[PET-OMat-S (machine-learned potential)] hexagonal Ti3Ta2Ge3 (P6_3/mcm), neutral carbon interstitial defect, 32-site supercell, all Δμ = 0 relative to the elemental phases: formation energy = -1.85 eV
[DFT (r2SCAN)] tetragonal Mg5Rh4In (P4/mmm): density of states within about 0.4 eV of the Fermi level = 0.462 states/eV per atom
[TM] Mg2Cu3Ge (R-3m), Si substituting for Ge, 1 in 4 (remark: doubtful: it includes the strain energy of another functional's geometry): substitution energy = -0.25 eV
[HSE03] Sr2NiCu3Si2 (P3m1), (11-20) surface, 6.1 Å film: theoretical band gap = 0.00 eV
[DFT (r2SCAN)] InAl4P2As3 (I-4m2), Ti substituting for In, 1 in 5: substitution energy = -0.18 eV
[DFT (r2SCAN)] tetragonal Hf2SiGeO8 (I-4m2): bulk modulus = 234 GPa
[r2SCAN+rVV10+SOC] rhombohedral Li2TeI6 (R-3), 2D form, 2-layer: theoretical band gap = 1.80 eV
[rVV10] Sn2Pt2S3Se5 (P3m1), In substituting for Pt (next to 6 Se), 1 in 6: density of states within about 0.4 eV of the Fermi level = 0.249 states/eV per atom
[PBEsol+DMFT] tetragonal VMn2Al5 (I4/mmm): largest lasting moment of a d shell in the paramagnet = 2.127 μB, largest instantaneous moment of a d shell = 2.668 μB
[optB86b-vdW] tetragonal Ti3VMn4 (P4/mmm) (remark: doubtful: the average over energy may be far from the value at the Fermi level itself, and can even change the other way): density of states within about 0.4 eV of the Fermi level = 1.034 states/eV per atom
[DFT (PBEsol)] tetragonal MgAl2O4 (I4_1/amd), hydrogen atom occupying an oxygen lattice site, 1/16 substitution (remark: doubtful: this method may have relaxed the cell to another structure than the given one): substitution energy = 7.95 eV
[HSE06+D3(BJ)] monoclinic ordered Zr0.5Ti0.5Se2 (P2/m), nitrogen atom occupying a selenium lattice site (next to 2 Ti and 1 Zr), 1/16 substitution: substitution energy = 1.05 eV